First-principles data

Compound; Symmetry; System; Method; Remark; Result
C diffusion along the fcc-Ir (001) Σ5 twist grain boundary; -; -; RPBE; the same calculation in r2SCAN missed its lab check; "activation energy for diffusion along [310] (including any defect formation energy) 1.12 eV; activation energy for diffusion along [1̄30] (including any defect formation energy) 1.12 eV; minimum activation energy over directions, referenced to bulk diffusion -0.37 eV; segregation-corrected activation energy difference, Qgb + E_seg − Q_bulk (easiest direction) -1.40 eV"
In replacing Hf near the interface of an amorphous HfO₂ layer on amorphous In₂O₃; -; 0.4 Å into the amorphous HfO2 from interface 1, at a site bonded to 6 O; HSE06 hybrid DFT; "one site in one model; a metastable level; involves a charge at which the stack's own anions bond to each other; this method missed its lab check; includes rebonding"; 1D configuration coordinate offset ΔQ, charge states +1/0 13.5 amu^½ Å
sapphire (Al₂O₃); -; (Ga_{Al} + C_{Al}) complex, charge 0, spin 1/2, about C1 symmetry, nucleus: O with 4 Al at 1.84 to 1.97 Å, 2.56 Å from the atom with the most spin; HSE06 hybrid DFT; this charge is never the stable one; "¹⁷O HFC principal value Aii (lowest in magnitude) -4.72 MHz; intermediate-magnitude principal value of the ¹⁷O hyperfine tensor -4.90 MHz; largest-magnitude principal value of the ¹⁷O hyperfine tensor -13.7 MHz; core-polarization contribution to the ¹⁷O isotropic hyperfine coupling constant 1.90 MHz"
indium zinc oxide (amorphous, 1 In per 5 Zn); -; "H atom (neighbours Zn at 1.68 Å (which has 3 O), In at 2.19 Å (4 O); nearest O at 2.73 and 2.93 Å) at an O vacancy holding two H (charge 0; as two H on metals; the missing O was bonded to 2 In and 2 Zn; nearest metals Zn at 1.9 Å, In at 2.2 Å, In at 2.5 Å, Zn at 2.7 Å and Zn at 3.6 Å)"; r2SCAN meta-GGA; "such values missed their lab check, which had only other elements; a learned potential made the glass"; "²H QCC (C_Q) 0.047 MHz; EFG asymmetry parameter η 0.32"
amorphous SiO₂ with a surface fluorine density of 4.1 nm⁻²; -; N atom (bonded to 2 C and Hf, and to Si of the surface) of intact adsorbed HfCp(NMe2)3, coverage 0.69 per nm²; r2SCAN ΔSCF on r2SCAN+rVV10 geometries; "not checked against measurements; one small patch, and a learned potential made the glass; the surface is metastable, as it has a lower form"; "core-level N 1s binding-energy shift relative to N bonded to 2 C and Hf in gaseous HfCp(NMe2)3, a mean over 3 such atoms 2.09 eV; initial-state part of the N 1s shift relative to N bonded to 2 C and Hf in gaseous HfCp(NMe2)3, a mean over 3 such atoms 2.55 eV; relaxation contribution to the N 1s BE shift relative to N bonded to 2 C and Hf in the free HfCp(NMe2)3 molecule, a mean over 3 such atoms -0.46 eV"
beta-Ga2O3; C2/m; Ge on Ga's site next to Zn on Ga's site, charge +1, spin 1/2, on the Ga site with 4 O at a mean 1.84 Å and the Ga site with 4 O at a mean 1.84 Å, about C1 symmetry, nucleus: Ga with 4 O at 1.82 to 1.87 Å, 3.23 Å from the atom with the most spin; r2SCAN on HSE06 geometries; "the isotropic part lacks core polarization; in a test radical the isotropic part was over 25% off the all-electron value"; "⁶⁹Ga isotropic hyperfine coupling -31.4 MHz; ⁶⁹Ga anisotropic hyperfine parameter b (A∥ = a + 2b) 0.72 MHz"
rhombohedral perovskite LaAlO₃; -; diffusion of interstitial fluorine, path: the lowest for long-range travel within one plane, charge +1; HSE06 hybrid DFT; "rough, as the host's stress is far from linear; depends on the cell's size; a rival form or path lies close; not checked against measurements"; "lowest principal component of the activation elastic dipole tensor, transition state minus the orientation average of the ground state (positive if the crystal expands) -6.2 eV; intermediate principal value of the saddle-point elastic dipole tensor relative to the orientation-averaged ground state (positive = expansive) 6.8 eV; maximum eigenvalue of the elastic dipole difference P_saddle − ⟨Pgs⟩, with ⟨ ⟩ the average over orientations (positive = expansive) 8.0 eV"
the reaction Ru(hfac)2(CO)2* → Ru(hfac)2(CO)* + CO* on Ru(0001) precovered with 12.6 Si per nm²; -; 1.59 nm² cell, hfac: hexafluoroacetylacetonate; RPBE//rev-vdW-DF2; "the layer has a lower arrangement that the search missed; the surface itself rearranges; the search may have missed a lower arrangement of the layer"; apparent activation barrier, referenced to the gas-phase reactant 2.29 eV